Si3H8* dissociation to SiH3SiH2SiH2* and H* on the Co/Si-terminated CoSi(100) surface with 13.7 preadsorbed Si atoms per nm² (lateral cell area: 1.17 nm²) was studied in harmonic transition-state theory on r²SCAN+rVV10//rev-vdW-DF2 (remark: the same calculation in rev-vdW-DF2 missed its lab check on clean surfaces' barriers; the slab's lower magnetic state isn't used), where its log10 of the forward rate constant in s⁻¹ at 200 °C equals 5.2, its log10 of the forward rate constant in s⁻¹ at 300 °C equals 6.4, its log10 of the forward rate constant in s⁻¹ at 400 °C equals 7.2, its log10(k_rev/s⁻¹) at 300 °C, per site at unit coverages equals -2.3 and its log10 γ at 300 °C, γ = reaction probability per gas-surface collision equals -5.6.
the elementary step ZrBr4(ads) + H(ads) → ZrBr3(ads) + HBr(ads) on Si-terminated ZrSi2(021) with axes c < a < b was studied in harmonic transition-state theory on rev-vdW-DF2 (remark: this method missed its lab check on barriers; the path's real top is probably higher; only an estimate, as no saddle converged), where its log₁₀(k1/s⁻¹), forward step, per site with θ = 1 for each adsorbed reactant, T = 200 °C equals -8.8, its log₁₀(k1/s⁻¹), forward step, per site with θ = 1 for each adsorbed reactant, T = 300 °C equals -4.8, its log₁₀(k1/s⁻¹), forward step, per site with θ = 1 for each adsorbed reactant, T = 400 °C equals -2.0 and its log10(k_rev/s⁻¹) at 300 °C, per site at unit coverages equals 4.4.
the reaction Hf(CH3O)(MeCp)2(CH3)(NH2)* + H* → Hf(CH3O)(MeCp)2(NH2)* + CH4* on Hf/N-terminated HfN(100) was studied in harmonic transition-state theory on rev-vdW-DF2 (remark: this method missed its lab check on barriers; a lower path, on which other bonds change too, may exist; further bonds break past the saddle), where its log₁₀(k1/s⁻¹), forward step, per site with θ = 1 for each adsorbed reactant, T = 200 °C equals -7.8, its log₁₀(k1/s⁻¹), forward step, per site with θ = 1 for each adsorbed reactant, T = 300 °C equals -4.1, its log₁₀(k1/s⁻¹), forward step, per site with θ = 1 for each adsorbed reactant, T = 400 °C equals -1.6 and its log10(k_rev/s⁻¹) at 300 °C, per site at unit coverages equals -12.2.
the reaction Al(EtCp)(CH3)2* → Al(CH3)2* + (EtCp)* on Al/Ru-terminated RuAl(110) was studied in harmonic transition-state theory on rev-vdW-DF2 (remark: this method missed its lab check on barriers; an adsorbate's ring lies on the surface, and has nearly left its metal; further bonds break past the saddle), where its log10 of the forward rate constant in s⁻¹ at 200 °C equals 12.4, its log10 of the forward rate constant in s⁻¹ at 300 °C equals 12.7 and its log10 of the forward rate constant in s⁻¹ at 400 °C equals 12.9.
the reaction Hf(CH3O)(MeCp)2(CH3)* + H* → Hf(CH3O)(MeCp)2* + CH4* on Si-terminated HfSi(210) (axes b < c < a) was studied in harmonic transition-state theory on optB88-vdW//rev-vdW-DF2 (remark: the same calculation in rev-vdW-DF2 missed its lab check on barriers), where its log₁₀(k1/s⁻¹), forward step, per site with θ = 1 for each adsorbed reactant, T = 200 °C equals -5.2, its log₁₀(k1/s⁻¹), forward step, per site with θ = 1 for each adsorbed reactant, T = 300 °C equals -1.7, its log₁₀(k1/s⁻¹), forward step, per site with θ = 1 for each adsorbed reactant, T = 400 °C equals 0.7 and its log10(k_rev/s⁻¹) at 300 °C, per site at unit coverages equals -10.1.
Within harmonic transition-state theory on optB88-vdW//rev-vdW-DF2, the surface reaction AlClI* → AlCl* + I* over η2-CuAl(001) (Al/Cu termination, b < c < a setting) (remark: the same calculation in rev-vdW-DF2 missed its lab check on barriers) is found to have a log10 of the forward rate constant in s⁻¹ at 200 °C of 9.9, a log10 of the forward rate constant in s⁻¹ at 300 °C of 10.4, a log10 of the forward rate constant in s⁻¹ at 400 °C of 10.7 and a log10(k_rev/s⁻¹) at 300 °C, per site at unit coverages of 8.9.
Within harmonic transition-state theory on RPBE//rev-vdW-DF2, the reaction HCOOH* → HCOO* + H* on Ru(10-15) precovered with 2.4 Me-amd per nm² (1.69 nm² cell, Me-amd: N,N'-dimethylacetamidinate) (remark: the reactant is unbound in this method, so this means little) is found to have a log10 of the forward rate constant in s⁻¹ at 200 °C of 11.7, a log10 of the forward rate constant in s⁻¹ at 300 °C of 11.9 and a log10 of the forward rate constant in s⁻¹ at 400 °C of 12.2.
the ligand-dissociation step Rh(cyclo[CH2CHCHCHCHCH])* ⟶ Rh* + cyclo[CH2CHCHCHCHCH]* at the Rh(211) surface was studied in harmonic transition-state theory on r²SCAN+rVV10//rev-vdW-DF2 (remark: the same calculation in rev-vdW-DF2 missed its lab check on barriers; an adsorbate's ring lies on the surface, and has nearly left its metal; the slab's lower magnetic state isn't used), where its log10 of the forward rate constant in s⁻¹ at 200 °C equals 6.0, its log10 of the forward rate constant in s⁻¹ at 300 °C equals 7.2 and its log10 of the forward rate constant in s⁻¹ at 400 °C equals 8.0.